{"compound": "TaMoS2Se2", "space_group": "P-6m2, No. 187", "system": "point defect Se_S^0, 24-atom cell", "method": "rev-vdW-DF2", "remark": "doubtful", "electronic density of states near the Fermi level (within about 0.4 eV) [states/eV per atom]": 0.383}
{"compound": "TiMoN2", "space_group": "P-3m1, No. 164", "method": "PBE", "electronic density of states near the Fermi level (within about 0.4 eV) [states/eV per atom]": 0.343}
{"compound": "CuO", "space_group": "P42/mmc", "system": "Cl substituting for O, 1 in 16", "method": "LDA", "electronic density of states near the Fermi level (within about 0.4 eV) [states/eV per atom]": 0.565}
{"compound": "AlVC2", "space_group": "P3m1, No. 156", "system": "under +2% of biaxial strain in the (0001) plane (on the ordered crystal's own axes)", "method": "r2SCAN", "electronic density of states near the Fermi level (within about 0.4 eV) [states/eV per atom]": 0.295}
{"compound": "A15 Zr3Sn", "space_group": "Pm-3n, No. 223", "system": "point defect Y_Zr, 1 in 24", "method": "WC", "electronic density of states near the Fermi level (within about 0.4 eV) [states/eV per atom]": 1.224}
{"compound": "HfTi2Co3Ge2Si", "space_group": "Pm", "method": "RPBE", "electronic density of states near the Fermi level (within about 0.4 eV) [states/eV per atom]": 0.721}
{"compound": "GeSi2C2Sn", "space_group": "P3m1", "system": "neutral Sn-on-C antisite (next to 3 Si and 1 Sn), 24-atom cell", "method": "PW91", "electronic density of states near the Fermi level (within about 0.4 eV) [states/eV per atom]": 0.118}
{"compound": "WMoGe2Si2", "space_group": "P4mm, No. 99", "system": "point defect Mn_W, 1 in 4", "method": "PBE", "electronic density of states near the Fermi level (within about 0.4 eV) [states/eV per atom]": 0.225, "degree of spin polarisation around E_F [%]": 8.74, "net spin magnetization integrated over the cell [μ_B]": 0.816, "largest atomic spin magnetic moment [μ_B]": 0.973}